Computed values

* diffusive transport of ruthenium along the Σ3[1$\bar{1}$0](112) symmetric tilt GB in rhodium (fcc): DFT (r2SCAN) (remark: this method missed its lab check) diffusion activation energy along [1$\bar{1}$0], including any defect formation 2.70 eV, diffusion activation energy along [11$\bar{1}$], including any defect formation 2.73 eV